Simulation summary

Compound & Case & Functional & Nearest surface Ni distance from adsorbate H [angstrom] \\
\hline
atomic H adsorbed on Al/Ni-terminated NiAl(110) precovered with 7.5 Al(CH3) per nm² & 0.94 nm² cell & rev-vdW-DF2 & 1.68 \\